{"compound": "CdTe (F-43m) with Li on 6.25% of the Cd sites (9.0×10²⁰ cm⁻³)", "system": "periodic array of neutral dopants, at the undoped r2SCAN+rVV10 lattice, no spin-orbit coupling", "method": "TASK on r²SCAN geometries", "remark": "not checked against measurements", "free holes per dopant": 1}
{"compound": "Ga-site-doped GaP (F-43m) with 7.7×10²⁰ Zn atoms per cm³ (3.12% of that sublattice)", "system": "neutral dopants in a periodic supercell, undoped r2SCAN lattice parameters, without SOC", "method": "r²SCAN", "remark": "not checked against measurements", "free holes per dopant": 1}